DFT results

Compound & Space group & System & Method & Near-Fermi-level density of states (DOS, window half-width ≈ 0.4 eV) [states/eV per atom] \\
\hline
tetragonal Rh$_{3}$Cu$_{4}$ & I4/mmm, no. 139 & - & DFT-PBEsol & 0.986 \\
monoclinic CaMg$_{3}$Zn$_{8}$ & Cm, no. 8 & neutral Zn vacancy (VZn) (site 3 of 4), simulation box of 36 atoms & DFT-PBEsol & 0.313 \\